Task: estimate the HISS result for the (11-20) surface of Hg1 S3 Zn2 in P3m1 (slab thickness = 7.8 Å).
Answer: ionization energy 6.88 eV

Task: estimate the HLE17 result for the (001) surface of Ag1 F4 Pd1 in P21/c (slab thickness = 11.2 Å).
Answer: ionization energy 9.03 eV

Task: estimate the r2SCAN meta-GGA result for the (010) surface of Pb3 S2 Se1 in P21/m (slab thickness = 12.0 Å).
Answer: ionization energy 4.59 eV

Task: estimate the BEEF-vdW result for the (110) surface of SnSi3C2Ge2 in Fmm2 (12.3 Å film).
Answer: ionization energy 4.91 eV

Q: What does r²SCAN+D3(BJ) give for a two-dimensional crystal of Al1 Se1 in P63mc (1L)?
A: The ionization energy is 6.05 eV.

Task: estimate the HSE06 hybrid DFT result for the (100) surface of Ba4SbTe2Cl in I4/mmm (10.3 Å film).
Answer: ionization energy 3.47 eV

Task: estimate the HSE06 hybrid DFT result for the (11-20) surface of Ac1 Cs1 S2 in R3m (slab thickness = 8.8 Å).
Answer: ionization energy 4.59 eV

Task: estimate the r2SCAN meta-GGA result for the (001) surface of Lu2 O5 Zr1 in Cmcm (slab thickness = 5.4 Å).
Answer: ionization energy 4.55 eV

Q: What does HSE12+SOC give for the (100) surface of Cs2 Pd1 S2 in Cmc21 (slab thickness = 5.5 Å)?
A: The ionization energy is 2.11 eV.

Q: What does DFT-LDA give for the (010) surface of Bi1 In1 Te1 in Pnma (slab thickness = 6.7 Å)?
A: The ionization energy is 4.44 eV.

Task: estimate the HSEsol result for the (11-20) surface of FrNbF6 in R-3 (4.1 Å film).
Answer: ionization energy 10.92 eV

Task: estimate the GGA-PBEsol result for the (100) surface of Cs2 I4 Mg1 in I4/mmm (slab thickness = 11.6 Å).
Answer: ionization energy 5.21 eV

Q: What does DFT-LDA give for a sheet of Hf2Zr2S7Se in Cm (2 layers)?
A: The ionization energy is 6.34 eV.

Q: What does HSE06+D3 give for a two-dimensional crystal of In2 Po5 in C2/m (1L)?
A: The ionization energy is 4.98 eV.

Task: estimate the HSE06 hybrid DFT result for a (100) film of SrZnAsF (about 8 Å thick).
Answer: ionization energy 4.03 eV

Q: What does r2SCAN meta-GGA give for a two-dimensional crystal of S2 Se6 Sn3 Ti1?
A: The ionization energy is 6.26 eV.